* polar orthorhombic hafnium oxide (#29), Hf-site Sr neighboring O-site F (Sr_{Hf}–F_{O}): hybrid DFT (HSE06) (remark: the host may rearrange around F_O–Sr_Hf(+2)) spin magnetic moment in the +2 charge state 1 Bohr magnetons